First-principles data

Task: estimate the DFT (PBEsol) result for a Zn atom occupying a Fe lattice site (site 2 of 2) in tetragonal Fe4Pt5Ni intermetallic (P4/mmm, tetragonal) (25% Zn substitution).
Answer: lattice constant a 2.717 Å, lattice constant c 18.17 Å, mean distance from the doped site to its 12 nearest neighbours 2.686 Å and change in volume per atom 0.892 %